DFT results

Task: estimate the PBEsol result for CaWMnP2 (space group I-4m2).
Answer: net magnetic moment μ 0.44 μB per atom

Task: estimate the RS-DDH result for MnC18N5H16O4 (space group No. 2) (+3% uniaxial deformation along [001]).
Answer: net magnetic moment μ 0.09 μB per atom